DFT results

[rev-vdW-DF2] reaction SiH3CH3* → CH3* + SiH3* on Ru/Si-terminated CsCl-type RuSi(110) precovered with 8.2 CH3 per nm², surface cell area 0.97 nm² (remark: the saddle has no imaginary mode on a rigid slab; the surface itself rearranges; the layer rearranges into a higher form than its reference, and a lower one may exist; the saddle is mainly another motion than the bond's breaking): C-Si distance in the transition state (breaking bond) = 2.88 Å, net Bader charge on the adsorbate in the transition state = -0.22 e, zero-point correction to the forward barrier = -0.02 eV